Calculated properties

crystal & symmetry & system & functional & remark & result \\
\hline
rhombohedral Mg$_{3}$VO$_{2}$N$_{2}$ & No. 166 & - & r2SCAN, for the best-conducting or the mean polarisation & above a zero of ε1 at 0.18 eV that is too damped to count & lowest plasmon energy (best-conducting or mean polarization) 1.56 eV \\
K3Cu5Se5 & C2221 & wavelength: 633, thickness: 10 & r2SCAN+rVV10 & - & lowest of the three principal plasma energies 0.10 eV; plasma frequency anisotropy ω$_{p}$,mid/ω$_{p}$,max along the principal axes 0.93; spectral width of the transparent region above the lowest plasmon frequency 1.61 eV; reflectivity at 633 nm 12 %; Q$_{LSP}$ (−ε′/ε″) at 633 nm 0.00; CIELAB lightness 30 \\
rhombohedral CsPbH$_{3}$ & No. 160 & - & r2SCAN & - & ΔH$_{f}$ -0.07 eV per atom \\
monoclinic Pt$_{2}$Ga$_{2}$O$_{7}$ & No. 10 & - & r2SCAN & - & ΔH$_{f}$ -1.28 eV per atom \\